formula, space group, case, functional, remark, result
monoclinic BiSbTe₃, #10, "Ge on the Sb site, an ordered alloy", HSE06 + a hydrogenic model with r2SCAN's band mass, "an unsure finite-size correction; spin-orbit coupling matters here, and is left out; this method missed its lab check", transition level above valence band (0/-1) 0.00 eV; transition level below conduction band (0/-1) 0.63 eV
H2 adsorbed on Ir(111) precovered with 1.2 (Cp) per nm², -, 1.61 nm² cell, RPBE//rev-vdW-DF2, the same calculation in rev-vdW-DF2 missed its lab check on clean surfaces; the clean surface's cell may differ in width, change in adsorption energy from the clean surface (positive if weaker) -0.01 eV
Sb substituting for Si at the coincidence interface of Si-terminated CoSi2(111) with Ti(0001), -, "one solute atom per 0.86 nm², matched at 7:12 surface cells, rotated by 10.9°, Ti strained by -2.2% and -2.2%", RPBE, "the same calculation in r2SCAN missed its lab check; an idealized interface, with no sites tried inside the Ti; the partner has distorted; the fracture surfaces are metastable; the interface was relaxed in a higher electronic state; the conductor would break within itself first", Rice-Wang change in the work of separation per solute atom (negative if embrittling) (solute on the Ti fracture surface) -1.99 eV
the aqueous oxidation of the Si-Si bond of SiH2(SiH3)-SiH3 (a cluster model of silicon) by H2O2 with H3O⁺, -, "3 further explicit waters, etchant at 1 mol/L, its parts already together, one-step oxidation", LC-ωPBE-D3(BJ)/SMD//B3LYP-D4, this method missed its lab check, "Gibbs energy barrier at 25 °C (largest rise from the reactants or any minimum reached first) 145.0 kJ/mol; log10 of the Eyring rate per bond in s⁻¹ (25 °C, 1 mol/L of preassociated etchant) -12.6"
hydroxylated (1̄11) surface of monoclinic HfO₂ with 2.3 terminal OH/nm² and 2.3 bridging OH/nm², -, "band of the Hf-N stretch of NH bonded to C and Hf (mixed with the skeletal bend at C bonded to two C and N; skeletal bend at Hf bonded to N and six O; the lower in wavenumber of 2 such; one mode per cell) at the reacting site after the step OH* + aniline → NHPh* + H2O, 1.3 nm² cell", DFT-PBEsol, "such values missed their lab check in r2SCAN+rVV10; the product may have lower forms; less sure, as it couples to atoms that were held", harmonic wavenumber 331 cm-1
fragmentation of surface-bound Zn(C₂H₅)₂ into surface-bound Zn(C₂H₅) and C₂H₅ on the (0001) face of ruthenium initially covered by 4.9 C₂H₅/nm², -, 1.02 nm² cell, r2SCAN+rVV10//rev-vdW-DF2, "the same calculation in rev-vdW-DF2 missed its lab check on clean surfaces' barriers; the layer has a lower arrangement that the search missed; the search may have missed a lower arrangement of the layer; no saddle, as the path falls straight to the products", energy of the proposed path's top relative to the gas-phase reactant -1.20 eV
gas-phase dissociation MoF5(hmds)⁻ → MoF5⁻ + hmds, -, hmds: bis(trimethylsilyl)amido, ωB97M-V//ωB97X-D3(BJ), not checked against measurements, dissociation energy at 0 K 2.68 eV
the reaction NiCp(NO)* → Ni(Cp)* + NO* on Ni-terminated δ-Ni2Si(100) (axes b < a < c) precovered with 4.8 I per nm², -, 1.05 nm² cell, optB88-vdW//rev-vdW-DF2, the same calculation in rev-vdW-DF2 missed its lab check on clean surfaces' barriers; no saddle was found on the path, energy of the proposed path's top above the adsorbed reactant 0.26 eV; energy of the proposed path's top relative to the gas-phase reactant -1.24 eV
Mo(110)/a-Al₂O₃/Mo(110) (+6.2 O/nm²), -, Mo atom (bonded to 1 H at 1.89 Å and 8 Mo at 2.62 to 3.19 Å; bonded to the added H; in the electrode's outer plane) at H on O's site (1.0 Å outside the electrode's outer plane) in a stack, LAK ΔSCF on r2SCAN geometries, "atoms' shifts narrowly missed their lab check; one small model of the interface; the stack has a lower, rebuilt form", core-level Mo 3d binding-energy shift (relative to the same atom without the defect) -0.10 eV
amorphous 2:1:3 indium-gallium-zinc oxide, -, nearest metal to an H on metal at an O vacancy holding two H (charge +2), LAK ΔSCF on r2SCAN geometries, not checked against measurements; a learned potential made the glass; some sites include a lasting rearrangement of the glass, scatter (1σ) of the core-level In 3d binding-energy shift (over 4 sites where that is In) 0.14 eV
CoCp(CO)2 adsorbed on Si-terminated CoSi2(111) precovered with 6.1 I per nm², -, 1.49 nm² cell, RPBE//rev-vdW-DF2, the same calculation in rev-vdW-DF2 missed its lab check on clean surfaces; the search may have missed a lower arrangement of the layer, adsorption energy (negative if bound) 0.17 eV
monoclinic ordered In₀.₁₂₅Al₀.₈₇₅N, #8, "Re on the In site, an ordered alloy", DFT-HSE06, -, zero phonon line (hole capture at charge +1) 2.33 eV; relaxation energy (hole capture at charge +1) 0.65 eV; mean phonon energy (hole capture at charge +1) 74 meV; lower bound on the Huang Rhys factor (hole capture at charge +1) 8.8; classical barrier to nonradiative capture (hole capture at charge +1) 1.10 eV; emission peak if radiative (hole capture at charge +1) 1.69 eV
amorphous 5:1:6 indium-gallium-zinc oxide, -, "In atom (bonded to 6 O; 2.92 Å from the defect) at interstitial H (charge +1; as a hydroxyl; nearest metals Zn at 2.4 Å, Zn at 2.4 Å, In at 2.6 Å, Ga at 2.7 Å and In at 2.9 Å)", DFT-r2SCAN, "such values missed their lab check, which had only other elements; a learned potential made the glass; the sign means little, as η is near 1", quadrupole coupling C_Q of ¹¹⁵In 129 MHz; field-gradient asymmetry η 0.97
α-quartz germanium dioxide, -, "B on the Ge site, net spin 2 μB at charge +1 and 1 μB at charge 0, in a metastable form at charge 0", DFT-HSE06, the same atoms are lower as another defect, transition level above valence band (+1/0) 0.65 eV; transition level below conduction band (+1/0) 4.94 eV
a free-standing (-101) film of 8 cation layers cut from monoclinic (P21/c) Hf0.5Zr0.5O2, -, "Hf and Zr in alternate planes, with 5 H2O taken up on each face per 35 Å² cell", r2SCAN+rVV10, not checked against measurements, "change from the bulk in the spacing between cation layers 1 and 2 (counted from the surface, mean of both faces) -4.8 %; change from the bulk in the spacing between cation layers 2 and 3 (counted from the surface, mean of both faces) 2.6 %; change from the bulk in the spacing between cation layers 3 and 4 (counted from the surface, mean of both faces) 0.3 %; change from the bulk in the spacing between cation layers 4 and 5 (counted from the surface, mean of both faces) -0.3 %"
polar o-Hf₀.₅Zr₀.₅O₂ with 6.25% of the cations replaced by Sn, -, "clamped to the polar phase's (001) plane at -2% biaxial strain, in its own lowest orientation, one quasi-random Hf15Zr15Sn2O64 cell", HSE06 on r2SCAN+rVV10 geometries, not checked against measurements, highest filled level relative to the polar Pca21 film's (aligned at the anions) -0.04 eV; lowest empty level relative to the polar Pca21 film's (aligned at the anions) -0.13 eV
cubic zinc telluride (ZnTe), #216, "(1 0 0) surface, 18.3 Å slab, relaxed in the 1×1 cell, cut between atomic planes 1.53 Å apart, with Zn outermost on one side and Te on the other, on the side cut with Te outermost, for the Zn atom 1.47 Å below the outermost atom", DFT-r2SCAN, "the clean faces are a reconstruction, which may need heat to form; may depend on the slab's thickness", outward displacement from the bulk site 0.08 Å; lateral displacement from the bulk site 0.00 Å; Bader charge 0.56 e; shortest Zn-Te distance 2.613 Å
zircon (ZrSiO₄), -, "Y on the Zr site, charge 0, spin 1/2, about C1 symmetry, nucleus: Zr with 8 O at 2.06 to 2.31 Å, 2.13 Å from the atom with the most spin", PBEsol on HSE06 geometries, the defect's images may have set the spin's place; the isotropic part is numerically unsure by about 3 MHz; the isotropic part lacks core polarization, isotropic ⁹¹Zr hyperfine coupling a 7.03 MHz
tetragonal (P42/nmc) Hf₀.₅Zr₀.₅O₂:Ho with Ho at a cation-site fraction of 12.5% and compensating V_O at an O-site fraction of 3.12%, -, "stress-free, one quasi-random Hf14Zr14Ho4O62 cell", r2SCAN+rVV10, -, mean Bader charge of Ho 2.23 e; mean Bader charge of Hf 2.73 e; mean Bader charge of Zr 2.69 e; mean Bader charge of O -1.37 e
a parallel bilayer of GaSe-type GaTe midway between AbbA BccB and AbbA CaaC stacking, -, "sites lettered from the bottom, anions in capitals", optB86b-vdW, not checked against measurements; sensitive to the choice of valence shells, energy relative to AbbA BccB stacking 20.43 meV per unit cell; interlayer spacing between the facing atomic planes 3.550 Å
4H-silicon carbide, #186, "defect pair of Sc on the Si site and Be on the Si site, in its lowest form at each charge", DFT-r2SCAN, not checked against measurements, lowest principal value of the elastic dipole (positive if it expands the crystal) (charge 0) -3.2 eV; middle principal value of the elastic dipole (positive if it expands the crystal) (charge 0) 11.5 eV; highest principal value of the elastic dipole (positive if it expands the crystal) (charge 0) 20.3 eV
amorphous 10:1:1 indium-gallium-zinc oxide, -, "O atom (bonded to 3 In at 2.11 to 2.17 Å), defect-free, quenched sample 7", r2SCAN with semicore states, "such values missed their lab check; a learned potential made the glass; the sign means little, as η is near 1", quadrupole coupling C_Q of ¹⁷O 2.01 MHz
amorphous In-Zn oxide (In:Zn = 2:1), -, "O atom (bonded to 3 In and 1 Zn at 1.93 to 2.30 Å), defect-free, quenched sample 8", LAK on r2SCAN geometries, such values missed their lab check; a learned potential made the glass, quadrupole coupling C_Q of ¹⁷O -1.52 MHz
"thermal ALD of NiSi on Ni/Si-terminated NiSi(111) from Ni(Me-amd)2, then Si2Cl6, then H2", -, "doses: 10 Pa for 2 s then 100 Pa for 10 s then 100 Pa for 10 s, with 5 s purges, Me-amd: N,N'-dimethylacetamidinate", a mean-field microkinetic model on optB88-vdW//rev-vdW-DF2 (worse than guessing on published processes), "this model missed its lab check; growth from the precursor alone may be false; the precursor already loosens a ligand as it lands; the model has no sink for the precursor's carbon, so any that stays limits growth; unlimited, CVD-like growth from an endless supply of gas, off the film's composition, with solid C favoured; the precursor alone deposits more if its residues can form a compound", net Ni growth per cycle (200 °C) 1.6 atoms/nm²; net Si growth per cycle (200 °C) 0.00 atoms/nm²